compound & symmetry & case & functional & remark & result \\
\hline
monoclinic V2IrTe6 & No. 12 & - & DFT (PBEsol) & - & polycrystalline longitudinal sound velocity 3.973 km s⁻¹; S-wave velocity of the polycrystalline material 2.295 km s⁻¹; θ_D^el 264.8 K \\
GaAlSeS & P3m1 & - & PET-OMAD-S+D3(BJ) (machine-learned potential) & without LO-TO splitting & highest optical phonon frequency at Γ 433 cm⁻¹ \\
triclinic Cd5CuZnSTe6 & No. 1 & dopants far apart & hybrid DFT (HSE06) & - & computed largest spacing between adjacent energy levels near the Fermi level 1.273 eV; computed E_gap (HOMO-LUMO) 0.000 eV \\
monoclinic Cu3Al2InSe6 & No. 5 & - & HISS+SOC & doubtful: it includes the strain energy of another functional's geometry & ΔE_mix vs. P-4m2 CuAlSe2 and P-4m2 CuInSe2 -8.226 meV per atom \\
Sc4AgZn2Al & R-3m & - & hybrid DFT (HSE06) & - & DOS within ~0.2 eV of E_F 0.493 states/eV per atom \\
Ni3Sn-type UPt3 (0001) & - & 7.4 Å thick & hybrid DFT (HSE06) & - & magnetic moment 0.43 μ_B/atom \\
monoclinic Ca2Li8As3P & No. 6 & - & PET-OMat-S (machine-learned potential) & - & formation energy per atom -0.86 eV per atom \\
Sr4Zn3SF13 & P1 & far pair & hybrid DFT (HSE06) & doubtful & computed largest spacing between adjacent energy levels near the Fermi level 4.328 eV \\